Calculations on CsCu₃O₂ (space group P3̄m1) (temperature: 300, bands: hse06, carriers: holes, doping: 19) with AMSET without the carriers' screening of phonons (r²SCAN's bands fitted to HSE06's, with spin-orbit coupling) yield a mobility of holes at 300 K by AMSET of 4 cm²/(V s), a mobility of holes at 300 K by AMSET along the second-best axis of 5 cm²/(V s), a share of polar phonons in the pure crystal's scattering of holes at 300 K of 99 %, a rate at which polar phonons scatter holes in the pure crystal at 300 K of 425.6 per ps, a mobility with 10¹⁹ holes per cm³ at 300 K by AMSET of 3 cm²/(V s) and a conductivity with 10¹⁹ holes per cm³ at 300 K by AMSET of 5 S/cm.

Calculations on CdAs4 (space group P41212) (temperature: 300, bands: hse06, carriers: holes, doping: 19) with AMSET without the carriers' screening of phonons (r²SCAN's bands fitted to HSE06's, with spin-orbit coupling) yield a mobility of holes at 300 K by AMSET of 32 cm²/(V s), a mobility of holes at 300 K by AMSET along the second-best axis of 32 cm²/(V s), a share of polar phonons in the pure crystal's scattering of holes at 300 K of 99 %, a rate at which polar phonons scatter holes in the pure crystal at 300 K of 60.8 per ps, a mobility with 10¹⁹ holes per cm³ at 300 K by AMSET of 29 cm²/(V s) and a conductivity with 10¹⁹ holes per cm³ at 300 K by AMSET of 47 S/cm.

With AMSET without the carriers' screening of phonons (r²SCAN's bands fitted to HSE06's, with spin-orbit coupling), we obtain for Lu₃Au₃Bi₄ (space group I4̄3d) (temperature: 300, bands: hse06, carriers: holes, doping: 19) a mobility of holes at 300 K by AMSET of 142 cm²/(V s), a mobility of holes at 300 K by AMSET along the second-best axis of 142 cm²/(V s), a share of polar phonons in the pure crystal's scattering of holes at 300 K of 87 %, a rate at which polar phonons scatter holes in the pure crystal at 300 K of 16.4 per ps, a mobility with 10¹⁹ holes per cm³ at 300 K by AMSET of 107 cm²/(V s) and a conductivity with 10¹⁹ holes per cm³ at 300 K by AMSET of 171 S/cm.

Calculations on BN (space group F-43m) (temperature: 300, carriers: holes, doping: 19) with AMSET in r²SCAN yield a mobility of holes at 300 K by AMSET of 423 cm²/(V s), a Seebeck coefficient with 10¹⁹ holes per cm³ at 300 K by AMSET of 420 μV/K and a peak power factor with holes at 300 K by AMSET of 45.4 μW/(cm K²). In experiments on it, the hole mobility is 500 cm²/(V s) (cubic, 5e+18 carriers per cm³, Hall mobility, p-type).